Relaxed structures from a DFT study of Cu substituting for Al at the coincidence interface of RuAl(110) with Si-terminated 3C-SiC(111)

They can include metastable forms and reference structures, such as a clean host or a free molecule. Learned potentials proposed many of the starting structures, and made any amorphous part.

A slab (Al77C80CuRu78Si80, net moment 13.1 μB), relaxed in r2SCAN with the first 66 atoms held:
316
Lattice="-8.9482 8.4365 0 -5.9655 -12.6547 0 0 0 33.66" pbc="T T F"
Si -3.815 -3.89 14.043
Si -0.074 -0.059 14.044
Si -10.504 2.497 14.022
Si -5.266 -9.76 14.102
Si -7.515 -7.658 14.121
Si -4.512 -6.818 14.068
Si -9.772 -5.571 14.098
Si -6.78 -4.674 14.054
Si -11.979 -3.455 14.092
Si -9.026 -2.583 14.074
Si -6.049 -1.75 14.074
Si -3.044 -0.958 14.117
Si -11.249 -0.465 14.066
Si -8.294 0.38 14.081
Si -5.274 1.254 14.079
Si -2.323 2.077 14.072
Si -7.533 3.328 14.097
Si -4.564 4.195 14.066
Si -9.776 5.386 14.07
Si -6.815 6.277 14.053
C -4.012 -8.504 14.644
C -8.513 -4.281 14.636
C -10.742 -2.168 14.622
C -6.299 4.602 14.642
C -7.003 -9.369 14.675
C -9.242 -7.257 14.709
C -3.278 -5.556 14.661
C -11.516 -5.171 14.701
C -5.529 -3.414 14.696
C -2.553 -2.675 14.686
C -7.768 -1.312 14.749
C -4.812 -0.457 14.726
C -10.011 0.809 14.672
C -7.011 1.589 14.706
C -4.04 2.533 14.726
C -9.258 3.713 14.658
C -8.579 6.693 14.696
C -6.235 -6.356 14.803
C -13.73 -3.068 14.751
C -1.851 0.372 14.762
Ru -6.372 -0.106 16.366
Ru -6.388 -4.475 16.504
Ru -9.369 -4.341 16.546
Ru -3.488 -0.151 16.487
Ru -0.463 -0.214 16.475
Ru -9.481 -8.559 16.567
Ru -6.478 -8.618 16.611
Ru -12.351 -4.352 16.628
Ru -3.326 -4.41 16.563
Ru -9.439 -0.077 16.608
Al -11.008 1.851 16.601
Al -7.975 -6.51 16.725
Al -10.937 -6.439 16.668
Al -4.968 -2.362 16.663
Al -13.923 -2.303 16.742
Al -2.024 -2.256 16.685
Al -10.909 -2.214 16.676
Al -7.884 -2.237 16.699
Ru -12.575 -0.149 16.739
Al -7.847 1.945 16.654
Al -4.851 2.02 16.721
Ru -6.439 4.141 16.685
Al -7.944 6.161 16.658
Al -7.885 -10.7 16.758
Al -4.991 -6.472 16.762
Ru -9.382 3.953 16.754
Si -5.338 -9.701 6.505
Si -7.564 -7.611 6.519
Si -4.591 -6.765 6.51
Si -9.779 -5.51 6.52
Si -6.808 -4.667 6.521
Si -3.834 -3.812 6.505
Si -9.023 -2.555 6.514
Si -6.063 -1.706 6.511
Si -3.094 -0.865 6.515
Si -11.295 -0.419 6.507
Si -0.131 -0.042 6.513
Si -8.303 0.4 6.506
Si -5.321 1.243 6.515
Si -2.344 2.081 6.516
Si -10.543 2.509 6.501
Si -7.565 3.346 6.508
Si -4.574 4.193 6.519
Si -9.809 5.456 6.513
Si -6.838 6.286 6.514
Si -12.04 -3.395 6.852
C -7.061 -9.308 7.13
C -4.078 -8.464 7.121
C -9.297 -7.198 7.138
C -6.317 -6.359 7.139
C -3.331 -5.513 7.108
C -11.534 -5.098 7.105
C -8.546 -4.247 7.134
C -5.565 -3.402 7.125
C -13.781 -2.98 7.093
C -2.586 -2.558 7.128
C -10.78 -2.133 7.096
C -7.798 -1.291 7.132
C -4.82 -0.448 7.136
C -1.841 0.392 7.14
C -10.038 0.814 7.123
C -7.056 1.657 7.126
C -4.071 2.502 7.135
C -9.296 3.766 7.12
C -6.311 4.609 7.123
C -8.556 6.716 7.133
Si -7.054 -9.307 9.033
Si -4.072 -8.467 9.028
Si -9.287 -7.205 9.039
Si -6.307 -6.364 9.038
Si -3.326 -5.52 9.012
Si -8.535 -4.254 9.041
Si -5.557 -3.409 9.026
Si -2.583 -2.567 9.027
Si -7.787 -1.297 9.032
Si -4.814 -0.454 9.035
Si -1.84 0.384 9.039
Si -10.035 0.813 9.023
Si -7.051 1.653 9.026
Si -4.067 2.498 9.037
Si -9.293 3.757 9.021
Si -6.312 4.599 9.026
Si -8.555 6.705 9.037
Si -11.528 -5.102 9.067
Si -13.776 -2.983 9.06
Si -10.773 -2.138 9.063
C -6.555 -11.005 9.649
C -11.028 -6.79 9.648
C -5.056 -5.104 9.639
C -13.27 -4.681 9.648
C -2.078 -4.262 9.636
C -12.514 -1.73 9.646
C -9.524 -0.882 9.638
C -11.771 1.224 9.634
C -8.784 2.065 9.641
C -5.801 2.912 9.646
C -8.043 5.013 9.647
C -8.781 -8.895 9.661
C -5.801 -8.06 9.658
C -8.041 -5.947 9.662
C -10.274 -3.838 9.66
C -7.288 -2.992 9.652
C -4.313 -2.146 9.654
C -1.337 -1.307 9.659
C -6.545 -0.036 9.657
C -3.565 0.803 9.664
Si -5.048 -5.112 11.533
Si -2.075 -4.269 11.533
Si -9.524 -0.885 11.546
Si -11.764 1.212 11.535
Si -8.776 2.057 11.541
Si -5.797 2.916 11.546
Si -8.044 5.001 11.55
Si -6.544 -11.003 11.556
Si -8.778 -8.89 11.566
Si -5.79 -8.066 11.565
Si -11.029 -6.794 11.555
Si -8.032 -5.955 11.564
Si -13.264 -4.684 11.553
Si -10.27 -3.843 11.575
Si -7.284 -2.996 11.551
Si -4.31 -2.156 11.552
Si -12.502 -1.734 11.561
Si -1.335 -1.32 11.559
Si -6.543 -0.034 11.559
Si -3.561 0.801 11.565
C -3.81 -3.849 12.146
C -11.251 -0.473 12.144
C -10.515 2.471 12.134
C -5.283 -9.77 12.176
C -7.514 -7.635 12.196
C -4.548 -6.798 12.163
C -9.774 -5.544 12.182
C -6.776 -4.695 12.159
C -12.014 -3.436 12.172
C -9.008 -2.576 12.166
C -6.039 -1.73 12.176
C -3.068 -0.897 12.201
C -0.092 -0.046 12.161
C -8.276 0.367 12.167
C -5.286 1.23 12.178
C -2.311 2.06 12.175
C -7.527 3.307 12.17
C -4.55 4.177 12.154
C -9.775 5.423 12.16
C -6.808 6.278 12.155
Ru -6.447 -10.722 18.743
Al -7.957 -8.583 18.707
Ru -12.398 -6.477 18.74
Ru -3.458 -6.504 18.741
Ru -9.44 -6.448 18.73
Al -13.894 -4.377 18.742
Al -7.914 -4.361 18.679
Al -4.936 -4.379 18.679
Ru -9.408 -2.262 18.695
Ru -6.424 -2.258 18.671
Ru -12.41 -2.236 18.726
Ru -3.475 -2.236 18.699
Al -10.873 -0.156 18.744
Al -4.964 -0.154 18.696
Al -1.944 -0.173 18.73
Al -7.914 -0.147 18.703
Ru -3.438 1.927 18.74
Ru -9.438 2.001 18.665
Ru -6.42 1.953 18.694
Al -4.901 4.068 18.748
Ru -9.423 6.15 18.678
Al -5.02 -8.594 18.825
Ru -6.463 -6.479 18.767
Al -10.939 -4.347 18.76
Al -10.989 4.081 18.793
Al -7.885 4.074 18.832
Ru -9.413 -8.596 20.843
Al -10.911 -6.477 20.847
Ru -9.415 -4.362 20.836
Ru -6.439 -4.364 20.815
Ru -3.487 -4.369 20.844
Al -13.9 -2.26 20.848
Al -10.905 -2.255 20.826
Al -7.925 -2.255 20.816
Al -4.956 -2.254 20.826
Al -1.971 -2.264 20.823
Ru -3.462 -0.157 20.834
Ru -0.469 -0.162 20.836
Ru -9.411 -0.141 20.823
Ru -6.441 -0.149 20.814
Al -10.906 1.962 20.832
Al -7.938 1.964 20.811
Al -4.944 1.951 20.84
Al -7.932 6.166 20.831
Al -7.93 -10.717 20.851
Ru -6.471 -8.601 20.869
Al -7.948 -6.474 20.855
Al -4.955 -6.488 20.857
Ru -12.411 -4.373 20.852
Ru -12.4 -0.147 20.855
Ru -9.432 4.069 20.851
Ru -6.416 4.06 20.859
Al -10.909 -4.367 22.946
Al -7.927 -4.369 22.94
Al -4.962 -4.372 22.949
Ru -12.403 -2.259 22.946
Ru -9.423 -2.259 22.947
Ru -6.444 -2.258 22.948
Al -1.97 -0.163 22.946
Al -10.905 -0.149 22.941
Al -7.93 -0.149 22.936
Al -4.948 -0.149 22.94
Ru -6.441 1.956 22.942
Al -10.921 4.067 22.944
Al -7.928 4.067 22.944
Ru -6.461 -10.703 22.974
Al -7.941 -8.584 22.975
Al -4.957 -8.592 22.953
Ru -12.406 -6.478 22.954
Ru -9.428 -6.477 22.965
Ru -6.443 -6.481 22.964
Ru -3.455 -6.48 22.958
Al -13.904 -4.369 22.954
Ru -3.465 -2.263 22.95
Ru -9.417 1.96 22.95
Ru -3.439 1.954 22.968
Al -4.936 4.064 22.959
Ru -9.423 6.174 22.951
Ru -12.406 -4.373 25.04
Ru -9.424 -4.372 25.041
Ru -6.444 -4.372 25.044
Ru -3.456 -4.367 25.04
Al -13.877 -2.26 25.046
Al -4.956 -2.267 25.05
Al -1.967 -2.254 25.045
Ru -9.423 -0.153 25.037
Ru -6.439 -0.161 25.036
Ru -12.407 -0.142 25.04
Al -4.97 1.954 25.043
Ru -9.419 4.07 25.04
Ru -6.44 4.071 25.042
Cu -7.935 -10.698 25.068
Ru -9.422 -8.608 25.067
Ru -6.445 -8.607 25.065
Al -10.919 -6.478 25.061
Al -7.936 -6.486 25.058
Al -4.948 -6.474 25.056
Al -10.913 -2.26 25.06
Al -7.936 -2.263 25.057
Ru -3.455 -0.137 25.051
Ru -0.484 -0.133 25.053
Al -10.907 1.961 25.058
Al -7.93 1.956 25.059
Al -7.93 6.177 25.054
Ru -6.425 -10.692 27.118
Al -7.934 -8.601 27.148
Al -4.936 -8.582 27.138
Ru -9.422 -6.483 27.147
Ru -6.446 -6.481 27.144
Ru -3.456 -6.477 27.148
Al -13.889 -4.371 27.131
Al -10.915 -4.367 27.127
Al -7.935 -4.367 27.127
Al -4.948 -4.37 27.127
Ru -6.438 -2.263 27.149
Ru -3.452 -2.256 27.136
Al -10.914 -0.155 27.123
Al -7.931 -0.151 27.122
Al -4.96 -0.156 27.13
Al -1.968 -0.133 27.135
Ru -3.476 1.958 27.119
Al -10.912 4.064 27.119
Al -7.933 4.064 27.125
Al -4.963 4.07 27.14
Ru -9.43 6.183 27.137
Ru -12.41 -6.478 27.155
Ru -12.411 -2.26 27.155
Ru -9.424 -2.26 27.154
Ru -9.42 1.957 27.152
Ru -6.435 1.953 27.154

A slab (Al77C80CuRu78Si80, net moment 18.2 μB), relaxed in r2SCAN with the first 66 atoms held:
316
Lattice="-8.9482 8.4365 0 -5.9655 -12.6547 0 0 0 33.66" pbc="T T F"
Si -3.815 -3.89 14.043
Si -0.074 -0.059 14.044
Si -10.504 2.497 14.022
Si -5.266 -9.76 14.102
Si -7.515 -7.658 14.121
Si -4.512 -6.818 14.068
Si -9.772 -5.571 14.098
Si -6.78 -4.674 14.054
Si -11.979 -3.455 14.092
Si -9.026 -2.583 14.074
Si -6.049 -1.75 14.074
Si -3.044 -0.958 14.117
Si -11.249 -0.465 14.066
Si -8.294 0.38 14.081
Si -5.274 1.254 14.079
Si -2.323 2.077 14.072
Si -7.533 3.328 14.097
Si -4.564 4.195 14.066
Si -9.776 5.386 14.07
Si -6.815 6.277 14.053
C -4.012 -8.504 14.644
C -8.513 -4.281 14.636
C -10.742 -2.168 14.622
C -6.299 4.602 14.642
C -7.003 -9.369 14.675
C -9.242 -7.257 14.709
C -3.278 -5.556 14.661
C -11.516 -5.171 14.701
C -5.529 -3.414 14.696
C -2.553 -2.675 14.686
C -7.768 -1.312 14.749
C -4.812 -0.457 14.726
C -10.011 0.809 14.672
C -7.011 1.589 14.706
C -4.04 2.533 14.726
C -9.258 3.713 14.658
C -8.579 6.693 14.696
C -6.235 -6.356 14.803
C -13.73 -3.068 14.751
C -1.851 0.372 14.762
Ru -6.372 -0.106 16.366
Ru -6.388 -4.475 16.504
Ru -9.369 -4.341 16.546
Ru -3.488 -0.151 16.487
Ru -0.463 -0.214 16.475
Ru -9.481 -8.559 16.567
Ru -6.478 -8.618 16.611
Ru -12.351 -4.352 16.628
Ru -3.326 -4.41 16.563
Ru -9.439 -0.077 16.608
Al -11.008 1.851 16.601
Al -7.975 -6.51 16.725
Al -10.937 -6.439 16.668
Al -4.968 -2.362 16.663
Al -13.923 -2.303 16.742
Al -2.024 -2.256 16.685
Al -10.909 -2.214 16.676
Al -7.884 -2.237 16.699
Ru -12.575 -0.149 16.739
Al -7.847 1.945 16.654
Al -4.851 2.02 16.721
Ru -6.439 4.141 16.685
Al -7.944 6.161 16.658
Al -7.885 -10.7 16.758
Al -4.991 -6.472 16.762
Ru -9.382 3.953 16.754
Cu -9.273 -7.193 4.816
Si -5.346 -9.695 6.504
Si -10.479 -8.396 6.518
Si -7.651 -7.598 6.509
Si -4.6 -6.766 6.515
Si -9.755 -5.595 6.488
Si -6.82 -4.674 6.507
Si -3.835 -3.813 6.505
Si -9.028 -2.57 6.513
Si -6.064 -1.706 6.509
Si -3.092 -0.863 6.514
Si -11.297 -0.422 6.509
Si -0.129 -0.041 6.51
Si -8.303 0.398 6.507
Si -5.318 1.256 6.514
Si -2.343 2.088 6.508
Si -10.542 2.508 6.501
Si -7.549 3.35 6.507
Si -9.807 5.458 6.512
Si -6.831 6.288 6.502
Si -12.034 -3.405 6.847
C -7.071 -9.294 7.116
C -4.08 -8.463 7.122
C -6.335 -6.373 7.116
C -3.333 -5.514 7.107
C -11.518 -5.105 7.084
C -8.557 -4.266 7.119
C -5.57 -3.406 7.116
C -13.778 -2.978 7.087
C -2.586 -2.558 7.125
C -10.782 -2.135 7.096
C -7.801 -1.297 7.127
C -4.82 -0.442 7.129
C -1.841 0.394 7.135
C -10.039 0.813 7.122
C -7.055 1.657 7.124
C -4.069 2.524 7.115
C -9.29 3.766 7.114
C -6.29 4.613 7.107
C -8.553 6.716 7.129
C -9.296 -7.196 7.339
Si -7.061 -9.302 9.027
Si -4.074 -8.467 9.027
Si -6.316 -6.369 9.027
Si -3.327 -5.52 9.01
Si -8.538 -4.264 9.031
Si -5.56 -3.411 9.018
Si -2.583 -2.567 9.024
Si -7.788 -1.3 9.028
Si -4.814 -0.452 9.03
Si -1.839 0.386 9.033
Si -10.035 0.813 9.022
Si -7.049 1.655 9.024
Si -4.063 2.508 9.031
Si -9.291 3.757 9.016
Si -6.303 4.604 9.021
Si -8.553 6.705 9.032
Si -9.286 -7.204 9.139
Si -11.521 -5.106 9.056
Si -13.775 -2.983 9.053
Si -10.773 -2.141 9.06
C -6.555 -11.003 9.643
C -5.059 -5.108 9.632
C -13.267 -4.681 9.643
C -2.077 -4.262 9.634
C -7.29 -2.995 9.646
C -4.314 -2.147 9.649
C -12.514 -1.73 9.646
C -9.525 -0.883 9.638
C -11.771 1.224 9.635
C -8.783 2.065 9.64
C -5.799 2.914 9.644
C -8.04 5.013 9.642
C -8.776 -8.909 9.7
C -5.803 -8.06 9.657
C -11.042 -6.786 9.686
C -8.03 -5.936 9.699
C -10.273 -3.84 9.659
C -1.336 -1.307 9.657
C -6.545 -0.037 9.655
C -3.566 0.806 9.657
Si -5.049 -5.113 11.529
Si -13.264 -4.684 11.548
Si -2.075 -4.269 11.53
Si -7.284 -2.996 11.547
Si -4.311 -2.156 11.548
Si -9.524 -0.886 11.544
Si -11.764 1.212 11.533
Si -8.776 2.058 11.539
Si -5.796 2.918 11.544
Si -8.044 5.002 11.546
Si -6.545 -11.003 11.552
Si -8.775 -8.899 11.583
Si -5.792 -8.066 11.564
Si -11.039 -6.79 11.571
Si -8.025 -5.948 11.579
Si -10.27 -3.844 11.572
Si -12.503 -1.735 11.558
Si -1.335 -1.32 11.556
Si -6.543 -0.034 11.556
Si -3.561 0.801 11.56
C -3.81 -3.85 12.145
C -11.251 -0.473 12.146
C -10.515 2.471 12.135
C -5.283 -9.77 12.177
C -7.512 -7.635 12.206
C -4.548 -6.798 12.164
C -9.774 -5.542 12.191
C -6.771 -4.69 12.169
C -12.014 -3.437 12.173
C -9.008 -2.576 12.166
C -6.04 -1.73 12.176
C -3.069 -0.898 12.2
C -0.092 -0.045 12.16
C -8.276 0.367 12.168
C -5.286 1.23 12.178
C -2.309 2.053 12.185
C -7.527 3.307 12.17
C -4.551 4.177 12.163
C -9.775 5.423 12.159
C -6.816 6.28 12.165
Ru -6.446 -10.722 18.742
Al -7.959 -8.584 18.709
Ru -12.398 -6.48 18.735
Ru -3.459 -6.506 18.74
Ru -9.44 -6.445 18.725
Al -13.894 -4.378 18.744
Al -7.914 -4.359 18.679
Al -4.935 -4.378 18.678
Ru -9.408 -2.262 18.697
Ru -6.422 -2.258 18.672
Ru -12.41 -2.236 18.726
Ru -3.475 -2.238 18.698
Al -10.872 -0.157 18.744
Al -4.963 -0.153 18.698
Al -1.944 -0.173 18.73
Al -7.913 -0.147 18.704
Ru -3.438 1.928 18.739
Ru -9.439 2.001 18.665
Ru -6.419 1.954 18.691
Ru -9.424 6.147 18.675
Al -5.024 -8.595 18.829
Ru -6.461 -6.478 18.765
Al -10.94 -4.347 18.762
Al -10.987 4.079 18.795
Al -7.884 4.072 18.836
Al -4.9 4.068 18.756
Al -7.924 -10.717 20.847
Al -10.912 -6.478 20.845
Al -7.944 -6.467 20.844
Ru -9.415 -4.36 20.834
Ru -6.435 -4.36 20.812
Ru -3.485 -4.37 20.844
Al -13.897 -2.261 20.848
Al -10.908 -2.257 20.831
Al -7.924 -2.253 20.82
Al -4.956 -2.251 20.827
Al -1.973 -2.265 20.822
Ru -3.459 -0.158 20.835
Ru -0.471 -0.166 20.835
Ru -9.415 -0.141 20.823
Ru -6.441 -0.146 20.814
Al -10.911 1.962 20.832
Al -7.943 1.964 20.804
Al -4.944 1.955 20.837
Al -7.936 6.164 20.821
Ru -9.407 -8.589 20.853
Ru -6.477 -8.594 20.879
Al -4.951 -6.487 20.857
Ru -12.412 -4.374 20.852
Ru -12.402 -0.147 20.857
Ru -9.431 4.066 20.858
Ru -6.418 4.06 20.87
Ru -12.426 -6.492 22.94
Ru -9.408 -6.488 22.947
Al -10.909 -4.372 22.938
Al -7.922 -4.366 22.939
Ru -9.423 -2.261 22.95
Al -10.907 -0.151 22.944
Al -1.965 -0.156 22.946
Al -7.934 -0.15 22.935
Al -4.952 -0.147 22.93
Ru -9.426 1.962 22.946
Ru -6.459 1.969 22.932
Ru -3.442 1.968 22.942
Ru -9.427 6.17 22.944
Ru -6.439 -10.699 22.958
Al -7.957 -8.589 23.015
Al -4.954 -8.589 22.958
Ru -6.442 -6.482 22.957
Ru -3.456 -6.478 22.965
Al -13.906 -4.372 22.955
Al -4.963 -4.37 22.951
Ru -12.402 -2.263 22.959
Ru -6.44 -2.255 22.95
Ru -3.464 -2.261 22.952
Al -10.92 4.068 22.952
Al -7.917 4.066 22.985
Al -4.941 4.068 22.986
Al -10.919 -6.431 24.922
Al -4.953 1.911 24.918
Al -7.905 -6.469 25.048
Ru -12.406 -4.37 25.045
Ru -9.42 -4.371 25.043
Ru -3.457 -4.371 25.038
Al -7.932 -2.26 25.046
Ru -9.424 -0.159 25.044
Ru -3.46 -0.15 25.043
Ru -12.408 -0.147 25.04
Ru -6.444 -0.149 25.039
Al -7.958 1.948 25.037
Al -7.959 6.185 25.044
Al -7.908 -10.704 25.05
Ru -6.451 -8.589 25.064
Al -4.956 -6.476 25.074
Ru -6.442 -4.361 25.051
Al -13.898 -2.258 25.063
Al -10.916 -2.257 25.068
Al -4.947 -2.264 25.066
Al -1.968 -2.262 25.054
Ru -0.478 -0.152 25.058
Al -10.908 1.958 25.071
Ru -9.412 4.068 25.053
Ru -6.396 4.067 25.242
Ru -9.475 -8.586 25.252
Ru -12.276 -6.591 27.04
Ru -9.555 -6.604 27.039
Ru -6.317 2.079 27.033
Ru -3.592 2.071 27.041
Al -4.943 -8.579 27.128
Al -13.847 -4.428 27.13
Al -7.982 -4.423 27.124
Al -4.939 -4.361 27.134
Al -10.903 -4.317 27.103
Al -10.922 -0.16 27.132
Al -4.963 -0.202 27.101
Al -7.884 -0.1 27.117
Al -2.019 -0.09 27.13
Al -10.919 4.061 27.12
Ru -6.417 -10.726 27.164
Al -7.814 -8.605 27.23
Ru -6.446 -6.465 27.17
Ru -3.456 -6.478 27.161
Ru -12.426 -2.263 27.163
Ru -6.473 -2.283 27.152
Ru -3.439 -2.255 27.16
Ru -9.39 -2.239 27.152
Ru -9.416 1.948 27.161
Al -8.051 4.09 27.22
Ru -9.45 6.21 27.156
